[r²SCAN+rVV10] rhombohedral MoS2, Al_Mo (remark: this charge state isn't settled): nearest-neighbour distance dNN of Al (neighbour: S), charge 0 = 2.40 angstrom, off-center displacement of Al (charge state 0) = 0.01 angstrom